DFT results

## tetragonal LaYBi (P4/nmm), (100)-oriented surface, 11.5 Å film
r2SCAN+SOC results
D(E) averaged from about 0.2 eV below to about 0.2 eV above EF: 1.177 states/eV per atom